First-principles data

crystal & symmetry & functional & mixing enthalpy with respect to Fm-3m SnTe and Fm-3m GeTe [meV/atom] \\
\hline
SnGeTe2 & P4/mmm, tetragonal & r2SCAN & 34.48 \\